Simulation summary

* single layer of SnS-type SnTe, geometry optimization started from a polar phase: DFT-r2SCAN (remark: not checked against measurements) lattice constant along the armchair (AC) axis 4.689 angstrom, zigzag lattice parameter azz 4.505 angstrom, thickness between the outermost atomic planes 3.00 angstrom, polar cation displacement along the armchair direction 0.289 angstrom, 2D polarization (in-plane) 269 pC/m, metal-ion effective charge averaged over its polar off-centering 6.1 e